Calculated properties

compound, space group, functional, result
Ca₂PbCl₆, "C2/m, #12", rVV10, hole mass (harmonic mean over directions) 1.833 m_e; shear modulus (Hill average) 9.30 GPa; Young's modulus (Hill average) 25.19 GPa; Poisson's ratio (Hill average) 0.354
Ni₄SnSiO₈, "F-43m, #216", HSE, largest spin moment on one atom 1.733 μB
VPd₂Zn, "Cmmm, #65", HSEsol, density of states within about 0.4 eV of the Fermi level 0.419 states/eV per atom
Cd₃In₂O₆, "R3m, #160", PBEsol+D3, volume 14.9 Å³ per atom